Calculated properties

aqueous cleavage of the Si-O bond of SiF3-OSO2OH (a cluster model of SiO2 in sulfuric acid) by water (helped by H3PO4), plus 3 explicit H2O, etchant conc. 1 M, proceeding associatively; ωB97M-V/C-PCM//B3LYP-D4 (remark: this method missed its lab check); relative Gibbs energy of the pre-reactive complex (25 °C, separated reactants as zero) -32.6 kJ mol⁻¹; Gibbs energy of activation Δ‡G for TS1 measured from the isolated reactants (formation of the Si-O bond, 25 °C) -14.5 kJ mol⁻¹; relative free energy ΔG of the adduct IM1 at 25 °C (separated reactants taken as zero) -36.9 kJ mol⁻¹; Gibbs free energy of TS2 (Si–O bond formation) relative to the separated reactants at 25 °C -12.3 kJ mol⁻¹; ΔG of the second intermediate vs. separated reactants (adduct, 25 °C) -50.5 kJ mol⁻¹; G(INT3, adduct) − G(separated reactants) at 25 °C -34.3 kJ mol⁻¹
aqueous-phase Si–O bond scission in the SiO₂ model cluster Si(OSiH₃)₂(OH)-OSiH₃ by H2O with the assistance of F⁻, plus 3 explicit H2O, etchant conc. 1 M, proceeding associatively; r2SCAN-D4/SMD//B3LYP-D4 (remark: this method missed its lab check); relative Gibbs energy of the pre-reactive complex (25 °C, separated reactants as zero) 13.7 kJ mol⁻¹; Gibbs energy of activation Δ‡G for TS1 measured from the isolated reactants (formation of the Si-O bond, 25 °C) 51.1 kJ mol⁻¹; relative free energy ΔG of the adduct IM1 at 25 °C (separated reactants taken as zero) 45.2 kJ mol⁻¹; Gibbs free energy of TS2 (2 H transfers) relative to the separated reactants at 25 °C 54.6 kJ mol⁻¹; ΔG of the second intermediate vs. separated reactants (adduct, 25 °C) 50.8 kJ mol⁻¹; G(INT3, adduct) − G(separated reactants) at 25 °C 56.6 kJ mol⁻¹
aqueous cleavage of the Ga-O bond of Ga(OH)2(H2O)-OIn(OH)2(H2O) (a cluster model of an oxide of In, Ga, Zn or Sn, such as IGZO or ITO) by HF with H3O⁺, via initial addition of the incoming ligand to the metal, 1 M etchant as a preformed complex, 3 added explicit waters; r2SCAN-D4/SMD//B3LYP-D4 (remark: this method missed its lab check; includes the metal's uptake of water; the metal may hold too few waters; forms with a further bridge, which can be much lower, were left out); relative Gibbs energy of the pre-reactive complex (25 °C, separated reactants as zero) -100.0 kJ mol⁻¹; Gibbs energy of activation Δ‡G for TS1 measured from the isolated reactants (formation of the Ga-F bond, 25 °C) -49.0 kJ mol⁻¹; free energy of intermediate 1 (bond not yet cleaved, new ligand other than water bound to the metal) at 25 °C with respect to the separated reactants -116.8 kJ mol⁻¹; G_rel of the 2nd TS (H transfer, 25 °C, reference: reactants at infinite separation) -72.2 kJ mol⁻¹; Gibbs free energy change at 25 °C from the separated reactants to the second intermediate, with the bond intact and a new non-water ligand on the metal center -68.1 kJ mol⁻¹; Gibbs energy ΔG of the post-reactive complex relative to the reactants at infinite separation (25 °C) -86.4 kJ mol⁻¹
aqueous-phase scission of the germanium–oxygen bond in GeCl(OH)₂-OGeH₃ (a molecular model for GeO₂) by H₃PO₄, plus 3 explicit H2O, etchant conc. 1 M, proceeding associatively; ωB97M-V/SMD//B3LYP-D4 (remark: this method missed its lab check); relative Gibbs energy of the pre-reactive complex (25 °C, separated reactants as zero) 15.9 kJ mol⁻¹; Gibbs energy of activation Δ‡G for TS1 measured from the isolated reactants (formation of the Ge-O bond, 25 °C) 23.1 kJ mol⁻¹; relative free energy ΔG of the adduct IM1 at 25 °C (separated reactants taken as zero) 12.6 kJ mol⁻¹; G_rel of the 2nd TS (H transfer, 25 °C, reference: reactants at infinite separation) 21.3 kJ mol⁻¹; ΔG of the second intermediate vs. separated reactants (adduct, 25 °C) 19.0 kJ mol⁻¹; Gibbs energy ΔG of the post-reactive complex relative to the reactants at infinite separation (25 °C) 42.5 kJ mol⁻¹